Simulation summary

At the r2SCAN level, Sc4Ir2Pt (R-3m) shows a permittivity at 633 nm (ε1) of -0.19 and a permittivity at 633 nm (ε2) of 28.
At the r2SCAN+rVV10 level, TiSe (P21/m) shows a permittivity at 633 nm (ε1) of -0.10 and a permittivity at 633 nm (ε2) of 14.
According to r2SCAN, NiGaSi (F-43m) has a permittivity at 633 nm (ε1) of 0.80 and a permittivity at 633 nm (ε2) of 6.1.
According to r2SCAN, Fe3Al2Si4 (Cmcm) has a permittivity at 633 nm (ε1) of 13 and a permittivity at 633 nm (ε2) of 14.
At the r2SCAN level, ScCuP2 (Fmm2) shows a permittivity at 633 nm (ε1) of 11 and a permittivity at 633 nm (ε2) of 21.
According to r2SCAN, ordered Zr0.5Ti1.5Rh (P4mm) has a permittivity at 633 nm (ε1) of 2.7 and a permittivity at 633 nm (ε2) of 33.
According to r2SCAN, Th2ScB6C3 (P6/mmm) has a permittivity at 633 nm (ε1) of 1.2 and a permittivity at 633 nm (ε2) of 11.
At the r2SCAN level, ScCu4Zn8 (I4/mmm) shows a permittivity at 633 nm (ε1) of -14 and a permittivity at 633 nm (ε2) of 13.
At the r2SCAN level, La2Ir4SnGe3 (P-4m2) shows a permittivity at 633 nm (ε1) of 1.3 and a permittivity at 633 nm (ε2) of 16.
At the r2SCAN level, Sr2Au7Ga (P-4m2) shows a permittivity at 633 nm (ε1) of -9.7 and a permittivity at 633 nm (ε2) of 10.
At the r2SCAN level, La2RhSi3 (Fmmm) shows a permittivity at 633 nm (ε1) of 6.9 and a permittivity at 633 nm (ε2) of 19.
According to r2SCAN, YMg2Pd5 (I4/mmm) has a permittivity at 633 nm (ε1) of 0.52 and a permittivity at 633 nm (ε2) of 17.
According to r2SCAN, PdCu2Au (Fm-3m) has a permittivity at 633 nm (ε1) of -9.8 and a permittivity at 633 nm (ε2) of 15.
At the r2SCAN level, Ti2MnPtC (P4/mmm) shows a permittivity at 633 nm (ε1) of 7.0 and a permittivity at 633 nm (ε2) of 16.
At the r2SCAN level, CaScIn2 (P4/mmm) shows a permittivity at 633 nm (ε1) of 0.88 and a permittivity at 633 nm (ε2) of 25.
According to r2SCAN, SrPtIn4 (Cmcm) has a permittivity at 633 nm (ε1) of -14 and a permittivity at 633 nm (ε2) of 22.
According to r2SCAN, Ni8ZnSi2 (C2/m) has a permittivity at 633 nm (ε1) of -8.1 and a permittivity at 633 nm (ε2) of 16.
At the r2SCAN level, Sr4PtAu3 (Pmm2) shows a permittivity at 633 nm (ε1) of 0.13 and a permittivity at 633 nm (ε2) of 9.0.
At the r2SCAN level, YRh2 (P63/mmc) shows a permittivity at 633 nm (ε1) of -2.7 and a permittivity at 633 nm (ε2) of 30.
At the r2SCAN level, CeRh3 (Pm-3m) shows a permittivity at 633 nm (ε1) of -16 and a permittivity at 633 nm (ε2) of 21.
According to r2SCAN+rVV10, CaHf4Se8 (R-3m) has a permittivity at 633 nm (ε1) of 9.0 and a permittivity at 633 nm (ε2) of 0.49.
At the r2SCAN level, NiPdGa (Pnma) shows a permittivity at 633 nm (ε1) of -5.5 and a permittivity at 633 nm (ε2) of 18.
At the r2SCAN level, La2MgZn5 (Cmcm) shows a permittivity at 633 nm (ε1) of -3.3 and a permittivity at 633 nm (ε2) of 18.
According to r2SCAN, Ti4ZnInC2 (P-6m2) has a permittivity at 633 nm (ε1) of 7.1 and a permittivity at 633 nm (ε2) of 15.
According to r2SCAN, Ta3AlC2 (P63/mmc) has a permittivity at 633 nm (ε1) of 21 and a permittivity at 633 nm (ε2) of 34.
At the r2SCAN level, Y3Cu4B4C3 (I4/mmm) shows a permittivity at 633 nm (ε1) of 0.02 and a permittivity at 633 nm (ε2) of 12.
According to r2SCAN, Ba2In2Ga (C2/m) has a permittivity at 633 nm (ε1) of 0.29 and a permittivity at 633 nm (ε2) of 13.
According to r2SCAN+rVV10, SrCa2InO (P4/mmm) has a permittivity at 633 nm (ε1) of 7.3 and a permittivity at 633 nm (ε2) of 7.2.
According to r2SCAN, Y5Sn2Si2 (Cmce) has a permittivity at 633 nm (ε1) of 2.6 and a permittivity at 633 nm (ε2) of 14.
At the r2SCAN level, PuGa2 (P6/mmm) shows a permittivity at 633 nm (ε1) of 3.9 and a permittivity at 633 nm (ε2) of 20.
At the r2SCAN level, Sc2HfNi (Cmcm) shows a permittivity at 633 nm (ε1) of -0.68 and a permittivity at 633 nm (ε2) of 17.
At the r2SCAN level, LaYW2C3 (Cm) shows a permittivity at 633 nm (ε1) of -1.3 and a permittivity at 633 nm (ε2) of 14.